compound & symmetry & system & functional & remark & result \\
\hline
Zr2N2ClBr & Pmm2 & +1.6% biaxial strain in the (001) plane, other dimensions held & PBE+D3(BJ) & - & average nearest-neighbor distance ⟨d$_{NN}$⟩ 2.336 Å; minimum first-shell distance around N 2.155 Å; maximum first-shell bond length around nitrogen 2.165 Å \\
Ga6As3PSb2 & P1 & +3% biaxial strain in the (001) plane, other dimensions held & PBEsol & - & average nearest-neighbor distance ⟨d$_{NN}$⟩ 2.491 Å; minimum first-shell distance around As 2.492 Å; maximum first-shell bond length around arsenic 2.547 Å \\
Hf2ZrS2Se4 & - & sheet, +2% biaxial strain in its plane & PBE & - & average nearest-neighbor distance ⟨d$_{NN}$⟩ 2.626 Å; height difference Δz between the highest and lowest atoms 3.166 Å; minimum first-shell distance around Hf 2.552 Å; maximum first-shell bond length around hafnium 2.726 Å \\
ZrSiC$_2$ & P3m1 & keeping the TaSiC$_2$ lattice & PBEsol & - & average nearest-neighbor distance ⟨d$_{NN}$⟩ 1.936 Å; average Zr-site bond length (4 nearest neighbors) 2.092 Å \\
ordered Hf$_{0.5}$Zr$_{0.5}$GeO$_4$ & I$\bar{4}$ & biaxially strained by +2.25% in the (100) plane, cell otherwise fixed & PBEsol & - & average nearest-neighbor distance ⟨d$_{NN}$⟩ 1.855 Å; minimum first-shell distance around O 1.796 Å; maximum first-shell bond length around oxygen 1.800 Å \\
W2TeO9 & P4/mmm & +2% biaxial strain in the (001) plane, other dimensions held & r2SCAN & - & average nearest-neighbor distance ⟨d$_{NN}$⟩ 1.911 Å; minimum first-shell distance around Te 1.883 Å; maximum first-shell bond length around tellurium 1.934 Å \\
PbZrSr$_2$O$_6$ & P4/mmm & keeping the Sr$_2$ZrRuO$_6$ lattice & PBEsol & - & average nearest-neighbor distance ⟨d$_{NN}$⟩ 2.166 Å; average Pb-site bond length (6 nearest neighbors) 2.020 Å \\
ordered InSb$_{0.5}$As$_{0.5}$ & P$\bar{4}$m2 & uniaxially strained by +3% along [001], zero transverse strain & PBE & - & average nearest-neighbor distance ⟨d$_{NN}$⟩ 2.789 Å; minimum first-shell distance around Sb 2.869 Å; maximum first-shell bond length around antimony 2.872 Å \\
Cr$_2$HgS$_4$ & Fd$\bar{3}$m & uniaxially strained by -3% along [110], zero transverse strain & PBEsol & - & average nearest-neighbor distance ⟨d$_{NN}$⟩ 2.376 Å; minimum first-shell distance around S 2.355 Å; maximum first-shell bond length around sulfur 2.468 Å \\
InY$_5$N$_6$ & C2/m & keeping the Sc$_5$InN$_6$ lattice & PBEsol & - & average nearest-neighbor distance ⟨d$_{NN}$⟩ 2.237 Å; average Y-site bond length (6 nearest neighbors) 2.248 Å \\
GeSi$_2$N$_4$ & Pm & uniaxially strained by +3% along [010], zero transverse strain & PBEsol & - & average nearest-neighbor distance ⟨d$_{NN}$⟩ 1.762 Å; minimum first-shell distance around Si 1.731 Å; maximum first-shell bond length around silicon 1.793 Å \\
CuMgP & Pnma & shear strain of +3.6% between the [001] and [010] directions & PBE & - & average nearest-neighbor distance ⟨d$_{NN}$⟩ 2.470 Å; minimum first-shell distance around Cu 2.406 Å; maximum first-shell bond length around copper 2.485 Å \\
NiGe & Pnma & keeping the NiSi lattice & PBEsol & - & average nearest-neighbor distance ⟨d$_{NN}$⟩ 2.265 Å; average Ge-site bond length (8 nearest neighbors) 2.421 Å \\
ordered Cd$_{0.5}$Zn$_{0.5}$S & P3m1 & biaxially strained by +2.4% in the (10$\bar{1}$0) plane, cell otherwise fixed & r2SCAN & - & average nearest-neighbor distance ⟨d$_{NN}$⟩ 2.439 Å; minimum first-shell distance around Cd 2.536 Å; maximum first-shell bond length around cadmium 2.588 Å \\
Ga2Al2N3Sb & Pm & on the lattice of Ga2Al2N3As & PBEsol & - & average nearest-neighbor distance ⟨d$_{NN}$⟩ 1.995 Å; average Sb-site bond length (4 nearest neighbors) 2.460 Å \\
211 MAX phase AlNb$_2$C & - & biaxially strained by +1.6% in the (11$\bar{2}$0) plane, cell otherwise fixed & PBEsol & - & average nearest-neighbor distance ⟨d$_{NN}$⟩ 2.359 Å; minimum first-shell distance around C 2.177 Å; maximum first-shell bond length around carbon 2.190 Å \\
ordered BaZr$_{0.5}$Ti$_{0.5}$O$_3$ & I4/mmm & keeping the Pb$_2$ZrTiO$_6$ lattice & PBEsol & - & average nearest-neighbor distance ⟨d$_{NN}$⟩ 2.149 Å; average Ba-site bond length (8 nearest neighbors) 2.860 Å \\
ScLaO$_3$ & P$\bar{3}$m1 & keeping the LaYO$_3$ lattice & PBEsol & - & average nearest-neighbor distance ⟨d$_{NN}$⟩ 2.251 Å; average Sc-site bond length (4 nearest neighbors) 2.179 Å \\
VSrS$_3$ & P6$_3$/mmc & keeping the BaVS$_3$ lattice & PBE & - & average nearest-neighbor distance ⟨d$_{NN}$⟩ 2.581 Å; average Sr-site bond length (12 nearest neighbors) 3.415 Å \\
MoZrS$_4$ & P$\bar{6}$m2 & keeping the ZrMoSe$_4$ lattice & r2SCAN+rVV10 & - & average nearest-neighbor distance ⟨d$_{NN}$⟩ 2.533 Å; average S-site bond length (3 nearest neighbors) 2.533 Å \\
Cr$_3$TiN$_2$ & Imm2 & keeping the TiMo$_3$N$_2$ lattice & r2SCAN & doubtful & average nearest-neighbor distance ⟨d$_{NN}$⟩ 1.913 Å; average Cr-site bond length (3 nearest neighbors) 2.053 Å \\
PtFe$_2$Mn & P3m1 & keeping the MnFe$_2$Co lattice & PBE & doubtful & average nearest-neighbor distance ⟨d$_{NN}$⟩ 2.346 Å; average Pt-site bond length (12 nearest neighbors) 2.522 Å \\
AlHf$_4$N$_3$ & P6$_3$/mmc & biaxially strained by +1.5% in the (0001) plane, cell otherwise fixed & PBE & - & average nearest-neighbor distance ⟨d$_{NN}$⟩ 2.355 Å; minimum first-shell distance around Al 2.978 Å; maximum first-shell bond length around aluminum 3.244 Å \\
CrNbO4 & I-4m2 & +1% biaxial strain in the (110) plane, other dimensions held & r2SCAN & - & average nearest-neighbor distance ⟨d$_{NN}$⟩ 1.987 Å; minimum first-shell distance around O 1.977 Å; maximum first-shell bond length around oxygen 2.013 Å \\
MnP-type CrP & - & biaxially strained by +1.5% in the (001) plane, cell otherwise fixed & PBEsol & - & average nearest-neighbor distance ⟨d$_{NN}$⟩ 2.301 Å; minimum first-shell distance around P 2.301 Å; maximum first-shell bond length around phosphorus 2.611 Å \\
ordered In$_{0.5}$Ga$_{0.5}$S & - & 2D sheet, biaxially strained in plane by -1.5% & PBEsol & - & average nearest-neighbor distance ⟨d$_{NN}$⟩ 2.413 Å; height difference Δz between the highest and lowest atoms 4.973 Å; minimum first-shell distance around S 2.353 Å; maximum first-shell bond length around sulfur 2.472 Å \\
BeMnAsCl & Cm & on the lattice of BeMnPCl & rev-vdW-DF2 & - & average nearest-neighbor distance ⟨d$_{NN}$⟩ 2.321 Å; average As-site bond length (4 nearest neighbors) 2.316 Å \\
NbPO5 & P4/nmm & +2.25% shear strain between [001] and [100] & PBE & - & average nearest-neighbor distance ⟨d$_{NN}$⟩ 1.603 Å; minimum first-shell distance around O 1.540 Å; maximum first-shell bond length around oxygen 1.760 Å \\
In$_2$Sc$_5$N$_7$ & C2/m & biaxially strained by +1.6% in the (010) plane, cell otherwise fixed & PBEsol & - & average nearest-neighbor distance ⟨d$_{NN}$⟩ 2.252 Å; minimum first-shell distance around Sc 2.221 Å; maximum first-shell bond length around scandium 2.307 Å \\
ordered Ge$_{0.875}$Si$_{0.125}$ & Cmm2 & biaxially strained by +2% in the (001) plane, cell otherwise fixed & r2SCAN & - & average nearest-neighbor distance ⟨d$_{NN}$⟩ 2.446 Å; minimum first-shell distance around Ge 2.414 Å; maximum first-shell bond length around germanium 2.518 Å \\
InGa2TiSb4 & Pmm2 & on the lattice of InGa2AlSb4 & PBEsol & - & average nearest-neighbor distance ⟨d$_{NN}$⟩ 2.675 Å; average Ti-site bond length (4 nearest neighbors) 2.681 Å \\
ordered Sn$_{0.375}$Ge$_{0.625}$ & P3m1 & uniaxially strained by +2% along [1$\bar{1}$00], zero transverse strain & PBE & - & average nearest-neighbor distance ⟨d$_{NN}$⟩ 2.607 Å; minimum first-shell distance around Sn 2.670 Å; maximum first-shell bond length around tin 2.872 Å \\